Simulation summary

The etch step (*Si)2(*SiH)SiF + HF(g) → (*Si)2SiF2 + *SiH2 (HF breaking the Si-Si dimer bond) on Si(100)-(2×1), with one H on each dimer atom (1.18 nm² cell) was studied in rev-vdW-DF2//r2SCAN+rVV10 (remark: r2SCAN+rVV10 missed its lab check on barriers), where its intrinsic barrier from the adsorbed state equals 1.40 eV, its transition state energy with respect to the separated reactants equals 1.06 eV and its reverse barrier equals 2.49 eV.